Calculations on the gas-phase ion-pair formation e⁻ + HfF4(OMe2) → HfF3(OMe2)⁺ + F⁻ + e⁻ with B2GP-PLYP-D3(BJ)//ωB97X-D3(BJ) (remark: not checked against measurements) yield a thermochemical threshold energy at 0 K of 9.23 eV. With HSE, we obtain for w-Al₀.₆₇Sc₀.₃₃N:B with B at 8.33% of cation sites (unstressed single-domain crystal, disorder represented by a single Al₂₈Sc₁₆B₄N₄₈ quasirandom cell) (remark: not checked against measurements) an elastic constant C11 of 305 GPa, an elastic constant C12 of 151 GPa, an elastic constant C13 of 124 GPa, an elastic constant C33 of 193 GPa and an elastic constant C44 of 101 GPa. With HSE06+D3(BJ)//r²SCAN+rVV10, we obtain for a single Cu adatom on monolayer WSe₂ (remark: the same calculation in r2SCAN+rVV10 missed its lab check on metal adatoms) an adsorption energy from the free atom (negative if bound) of -1.053 eV. With HSE, we obtain for Si_Ga with added H near the a-SiO₂/a-InGaZnO₄ interface (z = 2.5 Å into amorphous InGaZnO₄, with z = 0 at interface 1) (remark: one site in one model; not checked against measurements) a passivation reaction energy (negative if exothermic) exchanging atoms with H2 molecules (Fermi level at mid-gap of amorphous InGaZnO4) of -1.57 eV. Calculations on MoSi2-type Ti₂Zn (r2SCAN-relaxed structure) with LAK + Boltzmann transport with a constant mean free path (remark: not checked against measurements) yield a transverse orbital magnetoresistance Δρ/ρ (averaged over three axes, with field times mean free path at 100 T nm) of 0.54 %, a transverse orbital magnetoresistance Δρ/ρ (averaged over three axes, with field times mean free path at 1000 T nm) of 24 %, a longitudinal orbital magnetoresistance Δρ/ρ (averaged over three axes, with field times mean free path at 100 T nm) of 0.19 % and a longitudinal orbital magnetoresistance Δρ/ρ (averaged over three axes, with field times mean free path at 1000 T nm) of 8.6 %. Calculations on 6.25 cat.% Si-doped tetragonal HfO₂ (P42/nmc) with 1.56% uncompensated O vacancies per O site (0 GPa, Hf₃₀Si₂O₆₃ quasirandom supercell, single configuration) with GGA-PBEsol (remark: not checked against measurements; the tetragonal cell is distorted, and is tetragonal only on average) yield a shortest edge of the pseudocubic cell of 5.022 Å, a middle edge of the pseudocubic cell of 5.038 Å and a longest edge of the pseudocubic cell of 5.171 Å. Calculations on the wet-etch step in which HF in water breaks the Sn-O bond of the SnO₂ cluster model Sn(OH)₃-OSn(OH)₃ (1 M etchant, 3 more waters treated explicitly, bond from the metal to the incoming group forms first) with ωB97M-V/SMD//B3LYP-D4 (remark: this method missed its lab check; the metal has fewer neighbors than in many solids, so may react far more easily than its film; the metal may hold too few waters; ωB97M-V's barriers on metals are below measured ones; forms with a further bridge, which can be much lower, were left out) yield a Gibbs energy barrier at 25 °C (largest rise from the reactants or any minimum reached first) of 48.9 kJ/mol and a log10 of the Eyring rate per bond in s⁻¹ (25 °C, 1 mol/L of etchant) of 4.2. With HSE06-D3(BJ)//r²SCAN+rVV10, we obtain for the etch step (*O)(*Si)(*SiH)SiH + HCl(g) → (*O)(*Si)SiHCl + *SiH2 (HCl breaking the Si-Si dimer bond; O inserted in one of its back bonds) on mono-H-terminated Si(100)-(2×1) (one H bonded to each dimer atom) (1.18 nm² surface cell) (remark: not checked against measurements) an adsorption energy before reaction (negative if bound) of -0.34 eV and a reaction energy (from the separated reactants to the product) of -1.25 eV.